Simulation summary

At the r²SCAN level, ordered In₀.₆₂₅Ga₀.₃₇₅ in Cmmm, No. 65 shows an E_hull of 78 meV/atom. According to DD-RSH-CAM, a substitutional vanadium impurity at the Y site in O₄Rb₂TbY in P3̄m1, No. 164 (remark: 4f levels left out) has a (+1/+2) CTL above the VBM of 2.01 eV and a (−1/0) CTL below the CBM of 2.07 eV. At the r²SCAN level, the 197Au Mössbauer spectrum of CaPtAuAl2 in P4/nmm shows a quadrupolar splitting for Au of 0.59 mm/s, an EFG Vzz (Au) of 5.59 ×10²¹ V/m² and a η of the EFG at Au of 0.00. At the r2SCAN with HSE06 band edges level, N on O's site in Sr4CaO5 in I4/m (site 2b at 0 0 0.5, in the growth that favours it most) shows a formation energy ΔEf with the Fermi level at the center of the bandgap of 1.09 eV. At the r2SCAN with spin–orbit coupling level, Co₂InNNi in P4/mmm, No. 123 shows a μ_orb of Co (spins ∥ c) of 0.011 μB and a μ_orb of In (spins ∥ c) of -0.001 μB. According to r²SCAN, amorphous Fe75P18W7 (remark: a learned potential made the glass) has a tensile modulus of 138.020 GPa. According to r2SCAN with spin–orbit coupling, Hf3Co2 in C2/m has a magnetic anisotropy energy density of 0.45 MJ/m³ and a MAE of 0.12 meV per magnetic atom. At the r2SCAN with HSE06 band edges level, a Sn antisite on the Zn site in chalcopyrite N₂SnZn (Δμ from equilibrium with the host's decomposition products) (remark: further charges may be stable) shows a defect formation energy at the valence band maximum (q = 0) of 0.45 eV. At the r²SCAN level, In₃PdPt₂Zr₃ in P6̄2m, No. 189 shows an EFG Vzz (Pt) of 20.7 ×10²¹ V/m² and a η of the EFG at Pt of 0.00. At the r²SCAN level, AuMnPdZn in I4̄m2, No. 119 shows an EFG Vzz (Pd) of 0.84 ×10²¹ V/m². According to r2SCAN+rVV10 with HSE06 band edges, P4/nmm BiOF(001) on Fm-3m PbSe(100) (remark: this method missed its lab check) has a conduction-band offset (BiOF minus PbSe) of 0.62 eV. According to r²SCAN, Fe in Cmcm, No. 63 has a lowest-energy plasmon of 6.78 eV. According to r2SCAN+rVV10 with HSE06 band edges, P4/nmm Bi2OS2(001) on Pmc21 AlInN2(100) [wurtzite (11-20)] has a valence-band offset (Bi₂OS₂ minus AlInN₂) of 1.09 eV and a conduction-band offset (Bi₂OS₂ minus AlInN₂) of -0.76 eV. According to HSE, Bi on Al's site in amorphous Al2O3 (mean over sites) (remark: this method failed its lab check; a learned potential made the glass) has a (+1/+2) CTL above the VBM of 0.88 eV and a (+1/+2) CTL below the CBM of 4.58 eV. According to r2SCAN+rVV10 shifted to the HSE06 gap, ordered Hf₀.₅Ti₀.₅NBr in Pmm2, No. 25 has a direct contribution to the absorption coefficient at 589 nm of 4.1 per μm. At the r2SCAN with spin–orbit coupling level, As₂Ge₃P in C2/m, No. 12 (remark: The undoped crystal's own electrons and holes change the coefficient by 10 μV/K or more up to 10¹⁸ per cm³ at 600 K and up to 10¹⁹ at 900 K, and the second set's often at heavier doping and lower temperature too. Those values hang on the gap, and on giving electrons and holes the same relaxation time. r2SCAN usually makes a gap too narrow. HSE06 gives these bands a gap of 0.98 eV) shows a smallest eigenvalue of the σ/τ tensor at zero doping and 300 K of 4.2e-06 ×10¹⁸ per Ω m s. According to r2SCAN+rVV10 with HSE06 band edges, the rhombohedral GeSb₂Te₄ (0001)/rhombohedral InF₃ (011̄2) heterojunction (remark: this method missed its lab check) has a conduction-band offset (GeSb₂Te₄ minus InF₃) of -0.50 eV. At the r2SCAN+rVV10 with HSE06 band edges level, the orthorhombic Bi₂O₂S (110)/cubic BaF₂ (111) heterojunction (remark: this method missed its lab check) shows a conduction-band offset (Bi₂O₂S minus BaF₂) of -3.52 eV. At the r²SCAN level, Nb6CoAl in Pm-3 shows a paramagnetic Curie temperature θp of 8.9 K. According to r2SCAN+rVV10 shifted to the HSE06 gap, F₃GeHg in P1̄, No. 2 has a direct contribution to the absorption coefficient at 589 nm of 27 per μm. According to r²SCAN, CuO₆RhSr₂ in I4/m, No. 87 has a magnetic Curie temperature of 343 K and a paramagnetic Curie temperature θp of 307 K. At the r2SCAN with spin–orbit coupling level, Br₈K₃MnTl₃ in R3̄m, No. 166 shows a μ_orb of Mn (spins ∥ c) of 0.012 μB and an orbital moment per Mn atom (M ∥ a) of 0.012 μB. At the r²SCAN level, AuInSr₂ in P2₁/m, No. 11 shows an EFG Vzz (Au) of 20.0 ×10²¹ V/m², a η of the EFG at Au of 0.72, an Au quadrupolar coupling constant CQ (absolute value) of 265 MHz and a highest Au NQR frequency of 143 MHz. At the r²SCAN level, the 193Ir Mössbauer spectrum of CoIrZnZr in F4̄3m, No. 216 shows a quadrupolar splitting for Ir of -0.25 mm/s, an EFG Vzz (Ir) of -1.63 ×10²¹ V/m² and a η of the EFG at Ir of 0.00. According to r2SCAN+rVV10, Ag₄Cl₇Hg in P1̄, No. 2 has an EFG Vzz (Hg) of -46.9 ×10²¹ V/m², a η of the EFG at Hg of 0.24, a Hg quadrupolar coupling constant CQ (absolute value) of 439 MHz and a highest Hg NQR frequency of 221 MHz. At the r²SCAN level, Ge₄Pd₄Sr₃ in Immm, No. 71 shows a daylight transmittance of a 10 nm film of 43 %. At the r2SCAN with HSE06 band edges level, a substitutional Nb impurity at the Ti site in Ag₂O₉Ti₄ in C2/m, No. 12 (Wyckoff position 4i (0.39, 0, 0.14), chemical potentials set by the decomposition products) (remark: further charges may be stable) shows a formation energy ΔEf with the Fermi level at the center of the bandgap of 0.69 eV. According to r²SCAN, the 193Ir Mössbauer spectrum of LiLu2IrO6 in P21/c has a quadrupolar splitting for Ir of 3.92 mm/s, an EFG Vzz (Ir) of 25.1 ×10²¹ V/m² and a η of the EFG at Ir of 0.28. According to r2SCAN+rVV10, PtTe₆Ti₂ in P3̄1m, No. 162 has an EFG Vzz (Pt) of -3.25 ×10²¹ V/m² and a η of the EFG at Pt of 0.00. At the r2SCAN+rVV10 level, Br₄Cl₃K₈ in C2/m, No. 12 shows an atomic volume of 35.3 Å3/atom. According to HSE, SrNiN in P42/mmc has a largest absolute integrated magnetization in any Ni atomic sphere of 0.72 μB and a largest absolute integrated magnetization in any N atomic sphere of 0.34 μB. According to HSE06 with spin–orbit coupling, electrons in Bi2Te3-type In2Te3 in R-3m has a thermoelectric power (TEP) at 900 K with doping of 1e+18 per cubic centimetre of 8 μV K⁻¹, a thermoelectric power (TEP) at 900 K with doping of 1e+19 per cubic centimetre of 8 μV K⁻¹ and a thermoelectric power (TEP) at 900 K with doping of 1e+20 per cubic centimetre of 7 μV K⁻¹.